{"formula": "amorphous SiO2 with one OH group to six Si (modelled as Si36O75H6)", "case": "one CH4 molecule, at one cell's lowest site, centred 3.13 Å from the nearest atom of the undisturbed glass, closest contact H to O 2.43 Å", "xc": "PBE0-D3(BJ) on r²SCAN+rVV10 geometries", "remark": "not checked against measurements; the glass is a bond-switching model", "incorporation energy relative to the isolated gas species (negative if bound) [eV]": -0.25}
{"formula": "an extra Ca atom in amorphous InGaZnO4", "case": "charge +2, Fermi level at mid-gap, mean over cells' lowest sites", "xc": "r²SCAN", "remark": "not checked against measurements; a learned potential made the glass", "solution energy referenced to bulk Ca [eV]": -6.05, "solution energy with a gas-phase Ca atom as reference [eV]": -8.15}